Computed values

Crystal & System & Theory & Remark & Average length of the bonds to zirconium [angstrom] & d$_{min}$ of Zr bonds [angstrom] & Effective coordination number (ECN) of zirconium & Greatest distance of any Zr atom from its ideal site [angstrom] & Greatest distance of any O atom from its ideal site [angstrom] \\
\hline
perovskite SrZrO$_{3}$:Bi,Na (1 Bi_Sr + 1 Na_Sr per 8 f.u.) & energetically preferred among sampled configurations, mechanically free, P1 structure & r2SCAN+rVV10 & not checked against measurements; functionals give different space groups & 2.097 & 2.027 & 5.9 & 0.12 & 0.58 \\